Computed values

[r2SCAN] amorphous ternary oxide containing gallium and zinc in a mole ratio of 1 to 5, O atom (bonded to 4 Zn; 3.44 Å from the defect) at interstitial H (charge -1; as H on metal; nearest metals Zn at 1.7 Å, Zn at 1.8 Å, Zn at 2.9 Å, Zn at 3.0 Å and Ga at 3.1 Å) (remark: not checked against measurements; a learned potential made the glass; usually not the lowest form at this charge; without the cell's charged background, about 0.2 eV higher per unit of positive charge; with the core hole its sign may differ): O 1s XPS binding energy shift (initial-state approximation) referenced to the mean of all O sites in the defect-free film = 0.11 eV, initial-state O 1s core-level binding energy shift relative to the same atom in the defect-free structure = -0.03 eV
[r²SCAN with a full core hole] amorphous In-Zn oxide (In:Zn = 1:2), O atom (neighbours Zn at 2.01 Å (which has 4 O), Zn at 2.03 Å (4 O), In at 2.21 Å (6 O), In at 2.23 Å (5 O)), defect-free, quenched sample 2, 1 eV broadening, energy scale calibrated to ZnO's measured peak (remark: not checked against measurements; a learned potential made the glass): O K-edge absorption intensity at the top of peak 1 of 3 (as a cross section) = 1.03 Mb, O K-edge XANES peak height (absolute cross section, 2nd of 3 peaks) = 0.67 Mb, maximum cross-section of the 3rd of 3 peaks in the O K-edge absorption spectrum = 0.47 Mb
[r²SCAN + Landauer transport] Zn at the Σ13 (431)[-111] symmetric tilt grain boundary in bcc Mo, substituting for Mo, 3.95 solute atoms per nm² (remark: this method missed its lab check on pure metals' clean boundaries; may not be converged): RA_doped − RA_clean = 0.154 fΩ m², areal resistance = 0.964 fΩ m², average probability of electron reflection = 53.3 %, conductance per area from the Landauer formula = 0.5524 ×10¹⁵ S/m²
[rev-vdW-DF2//r²SCAN+rVV10] pristine (010) facet of β-phase Ga2O3, etch step *Ga + *OH + HF(g) → *Ga-F + H2O(g) (HF turning OH into H2O; once the site has reacted with 1 HF), simulation cell of 1.37 nm² (remark: not checked against measurements; the surface is metastable, as it has a lower form): energy change on adsorption of the intact reactant (negative if bound) = -0.31 eV, E(separated products) − E(separated reactants) = 0.42 eV, reaction energy from separated reactants to adsorbed products = -1.14 eV
[PBEsol] (Sr, Mo)-codoped t-HfO2 (P42/nmc) with dopants on 3.12% and 3.12% of cation sites, respectively, zero stress, one Hf30SrMoO64 special quasirandom structure (SQS) (remark: the same calculation in r2SCAN+rVV10 missed its lab check; the tetragonal cell is distorted, and is tetragonal only on average; the cell is held, and may deform if free; linear only in small fields): εr^S (static, mean) = 42.2, lowest principal clamped static permittivity ε^S = 20.7, intermediate principal static dielectric constant (strain-clamped) = 44.7, largest principal static relative permittivity ε^S = 61.1
[r2SCAN] extra Sn atom in amorphous SiO2 with one OH group per six Si, averaged over the lowest-energy site in each cell (remark: not checked against measurements; the glass is a bond-switching model): charge-state transition level (0/2+) referenced to the VBM = 2.59 eV
[RPBE on r²SCAN geometries] AuAl2 (purple plague) (Fm-3m), tungsten-for-aluminum substitution (W(Al)) (remark: not checked against measurements): solution energy of W relative to bulk W and bulk Al = 3.24 eV
[HSE06] theta-Al2O3 (C2/m), Mg on Al's site next to a vacancy of O, charge 0, spin 1/2, on the O site with 3 Al at a mean 1.83 Å and the Al site with 6 O at a mean 1.93 Å, about C1 symmetry, nucleus: Al with 3 O at 1.74 to 1.78 Å, with the most spin (remark: this charge is never the stable one): e²qQ/h of ²⁷Al = 8.56 MHz, electric field gradient asymmetry parameter = 0.57, net unpaired spin inside the atomic Voronoi polyhedron = 0.456 electrons, local s-channel spin population (PAW-sphere projection) = 0.058 electrons, net p-electron spin within the atom's projector augmented-wave sphere = 0.074 electrons, d-orbital spin population in the atom's PAW sphere = 0.012 electrons
[a collision-limit estimate on PBE0-D3(BJ)] gas-phase reaction WOF4(PH3) → WOF4 + PH3 (remark: not checked against measurements; at the collision or kT/h limit): log10(k∞,max/s⁻¹) at 400 °C = 13.1
[r2SCAN] ZrSi2 (zirconium disilicide) (Cmcm), sulfur trapped by the zirconium vacancy, S surrounded by 2 Si and 5 Zr, with matrix Si pushed off the lattice sites (remark: not checked against measurements): interstitial S–vacancy binding energy without zero-point correction (positive = attractive) = 2.38 eV, interstitial S–vacancy binding energy including zero-point energy (positive = attractive) = 2.38 eV
[rev-vdW-DF2] bare GaN(10-10) surface, ordered monolayer of the thiol C2H6S (R-SH → RS* + H*, R = ethyl, H* on a surface anion), packing density 4.06 molecules/nm², 2 per supercell: mean count of surface attachment bonds = 1.5 per molecule, mean bonding distance between sulfur in the molecule and gallium in the surface = 2.42 Å
[r²SCAN ΔSCF on r²SCAN+rVV10 geometries] bare Rh(111) slab, surface Rh atom (bonded to H and 9 Rh, and to C and Pt of the adsorbate; 0.1 Å above the adsorbate-free surface's top heavy atom) beside intact adsorbed Pt(MeCp)Me3, 1.01 nm⁻² coverage (remark: its lab check passed, but had no case like this; partly dissociated, with a bond stretched by over 18%): EB(Rh 3d5/2) (EF = 0, calibrated to one experimental line) = 307.13 eV, Rh 3d5/2 BE shift from the substrate signal = -0.09 eV, initial-state Rh 3d5/2 chemical shift referenced to the substrate signal = -0.17 eV, relaxation contribution to the Rh 3d5/2 chemical shift with respect to the substrate peak = 0.08 eV